Simulation summary

Formula, Symmetry, Case, Theory, Remark, Result
Ca2RhPt3Si4, C222, "As at the Si position (site 3 of 3), 1 in 12", PET-OMat-S (machine-learned potential), -, energy of substitution 0.47 eV
Na3BrI2, I4/mmm, "(110)-oriented surface, 9.4 Å film", BLYP, -, CBM depth below vacuum 2.02 eV
SrCuSF, P4/nmm, "(100)-oriented surface, 9.7 Å film", DFT-r2SCAN, -, IP 3.75 eV
CrNi7, P-6m2, "Au substituting for Ni (site 3 of 3), 1 in 21", MS-B86bl, -, DOS near E_F (about ±0.4 eV) 1.290 states/eV per atom; spin polarization near the Fermi level -21.01 %; net magnetic moment of the simulation cell (spin only) 19.57 μ_B; highest spin magnetic moment among all atomic sites 2.545 μ_B
Hf2CuGe2, C2/m, "(100) surface, 8.9 Å film", DFT-r2SCAN, -, average nearest-neighbor distance ⟨d_NN⟩ 2.569 Å; height difference between the highest and lowest nuclei in the film 8.129 Å; minimum nearest-neighbour distance 2.388 Å
Ti3Ta2Al2C3, R-3m, "neutral antisite Al on the Ti sublattice (6-fold site), 40-atom cell", r2SCAN+SOC, -, DOS near E_F (about ±0.4 eV) 0.283 states/eV per atom
AgBrCl, -, sheet, optB88-vdW, -, DOS near E_F (about ±0.4 eV) 0.789 states/eV per atom
Pt7AlGe2, I4/mmm, "(100)-oriented surface, 7.9 Å film", N12, -, E_vac − E_F 4.79 eV
Sc3Cu4Sn2, P31m, "neutral Sc vacancy, 27-atom cell", DFT-r2SCAN, -, DOS near E_F (about ±0.4 eV) 0.571 states/eV per atom
Mo2SeTe3, Cm, "2D sheet, 3 layers", r2SCAN+rVV10, -, calculated band gap E_g 0.73 eV
Tl2VF6, Fm-3m, -, DFT-PBEsol, -, cell volume per atom 16.8 Å³ per atom
Pd2Te3, R-3, "neutral interstitial N atom, 40-atom cell, Pd-rich", r2SCAN+SOC, doubtful: it includes the strain energy of another functional's geometry, E_f 2.75 eV